crystal  system  method  remark  ²⁹Si Fermi contact term [MHz]  anisotropic HF interaction constant b for ²⁹Si (defined by A∥ = a + 2b) [MHz]
diamond cubic silicon  zinc–vacancy pair (v_Si–Zn_Si), charge -1, spin 1/2, about Cs symmetry, nucleus: Si with 4 Si at 2.35 to 2.36 Å, 8.74 Å from the atom with the most spin, mean of 2 alike  DD-PBE0 on HSE06 geometries  the isotropic part lacks core polarization  -10.3  -2.67